Computed values

With PBEsol, we obtain for cubic tungstia (-1.5% uniaxial strain along [110], other dimensions held) an avg. NN distance r$_{NN}$ of 1.890 Å, a distance from tungsten to the closest atom in its first coordination shell of 1.886 Å and a maximum distance from W to its first-shell neighbors of 1.901 Å.

Calculations on a sheet of GeSb2Se4 (+1% uniaxial strain in its plane, at right angles to a shortest lattice vector) with rev-vdW-DF2 yield an avg. NN distance r$_{NN}$ of 2.784 Å, an out-of-plane distance between the outermost atoms of 10.49 Å, a distance from selenium to the closest atom in its first coordination shell of 2.637 Å, a maximum distance from Se to its first-shell neighbors of 3.002 Å and an in-plane transverse strain of -0.278 %.

With PBE, we obtain for NaMgAs in P4/nmm (+1.5% uniaxial strain along [001], other dimensions held) an avg. NN distance r$_{NN}$ of 2.823 Å, a distance from sodium to the closest atom in its first coordination shell of 3.042 Å and a maximum distance from Na to its first-shell neighbors of 3.683 Å.

With r2SCAN, we obtain for Rb$_2$KInF$_6$ in Fm-3m (+3.6% biaxial strain in the (001) plane, other dimensions held) an avg. NN distance r$_{NN}$ of 2.372 Å, a distance from indium to the closest atom in its first coordination shell of 2.072 Å and a maximum distance from In to its first-shell neighbors of 2.105 Å.

With PBEsol, we obtain for Ru$_8$N$_5$ in P4/mmm (on the lattice of Ta8N5) an avg. NN distance r$_{NN}$ of 2.130 Å and a mean radius of the first coordination shell around the ruthenium site of 2.186 Å.

With PBE+D3(BJ), we obtain for ordered MnSe$_{0.25}$Te$_{0.75}$ in P4mm (on the lattice of Fe4SeTe3) an avg. NN distance r$_{NN}$ of 2.478 Å and an average nearest-neighbor distance at the 8-coordinate Mn site of 2.517 Å.

With PBE+D3(BJ), we obtain for CdNSe3 in C2/m (on the lattice of ZnNSe3) an avg. NN distance r$_{NN}$ of 2.047 Å and an average nearest-neighbor distance at the 6-coordinate Cd site of 2.758 Å.

Calculations on ordered MnS$_{0.5}$Te$_{0.5}$ in R3m (+1.5% shear strain between [0001] and [11-20]) with PBE yield an avg. NN distance r$_{NN}$ of 2.496 Å, a distance from sulfur to the closest atom in its first coordination shell of 2.400 Å and a maximum distance from S to its first-shell neighbors of 2.489 Å.

With PBE+D3(BJ), we obtain for Bi$_2$Sb$_2$Se$_3$Te$_3$ in Cm (+2.25% shear strain between [001] and [010]) an avg. NN distance r$_{NN}$ of 2.897 Å, a distance from bismuth to the closest atom in its first coordination shell of 2.915 Å and a maximum distance from Bi to its first-shell neighbors of 3.164 Å.

With PBEsol, we obtain for Sc$_2$InGa$_2$N$_5$ in R-3m (on the lattice of Sc2InAl2N5) an avg. NN distance r$_{NN}$ of 2.163 Å and an average nearest-neighbor distance at the 6-coordinate Ga site of 2.138 Å.

With PBEsol, we obtain for AuCd in Pm-3m (on the lattice of AuZn) an avg. NN distance r$_{NN}$ of 2.710 Å and an average nearest-neighbor distance at the 8-coordinate Cd site of 2.710 Å.

With r2SCAN, we obtain for TiGeSi2O8 in Imm2 (on the lattice of SnGeSi2O8) an avg. NN distance r$_{NN}$ of 1.813 Å and an average nearest-neighbor distance at the 6-coordinate Ti site of 1.959 Å.

With PBEsol, we obtain for a freestanding sheet of GeBi$_2$S$_2$Te$_2$ (+0.8% uniaxial strain in its plane, at right angles to a shortest lattice vector) an avg. NN distance r$_{NN}$ of 2.825 Å, an out-of-plane distance between the outermost atoms of 10.66 Å, a distance from sulfur to the closest atom in its first coordination shell of 2.538 Å, a maximum distance from S to its first-shell neighbors of 2.737 Å and an in-plane transverse strain of -0.283 %.

With r2SCAN, we obtain for Hf$_3$Zr$_3$N$_4$O$_6$ in Cm (+2.25% shear strain between [001] and [100]) an avg. NN distance r$_{NN}$ of 2.078 Å, a distance from hafnium to the closest atom in its first coordination shell of 2.065 Å and a maximum distance from Hf to its first-shell neighbors of 2.297 Å.

Calculations on VAg3 in Pm-3m (+1% uniaxial strain along [111], other dimensions held) with PBE yield an avg. NN distance r$_{NN}$ of 2.923 Å, a distance from silver to the closest atom in its first coordination shell of 2.923 Å and a maximum distance from Ag to its first-shell neighbors of 2.943 Å.

With PBEsol, we obtain for CuSn in P63/mmc (on the lattice of AuSn) an avg. NN distance r$_{NN}$ of 2.816 Å and an average nearest-neighbor distance at the 8-coordinate Cu site of 2.838 Å.